The N vacancy in α-GaN (charge 0, spin 1/2, about Cs symmetry, nucleus: Ga with 3 N at 1.95 to 1.96 Å, with the most spin) was studied in r²SCAN on HSE06 geometries (remark: the isotropic part lacks core polarization; in a test radical the isotropic part was over 25% off the all-electron value), where its isotropic ⁶⁹Ga hyperfine coupling a equals 776 MHz and its axial ⁶⁹Ga hyperfine coupling b (A∥ = a + 2b) equals 32.5 MHz.
A C-for-O substitution in beta-Ga2O3 (C2/m) (charge +3, spin 1/2, on the O site with 3 Ga at a mean 1.91 Å, about C1 symmetry, nucleus: Ga with 4 O at 1.79 to 1.95 Å, 2.59 Å from the atom with the most spin) was studied in DD-PBE0 on HSE06 geometries (remark: this charge is never the stable one; the isotropic part lacks core polarization), where its isotropic ⁶⁹Ga hyperfine coupling a equals 94.1 MHz and its axial ⁶⁹Ga hyperfine coupling b (A∥ = a + 2b) equals 5.91 MHz.